Ti$_{2}$Ru$_{2}$CoCuAl$_{2}$ (P-4m2), ordering with P-4m2 symmetry, 33% of pairs unlike; HSE06 (remark: doubtful: it includes the strain energy of another functional's geometry); energy relative to the P-4m2 ordering with 100% unlike pairs: -26.42 meV atom⁻¹
Mg$_{2}$HfZrRh$_{2}$Ga$_{2}$ (P-4m2), ordering with P-4m2 symmetry, 33% of pairs unlike; HSE06 (remark: doubtful: it includes the strain energy of another functional's geometry); energy relative to the P-4m2 ordering with 100% unlike pairs: 9.428 meV atom⁻¹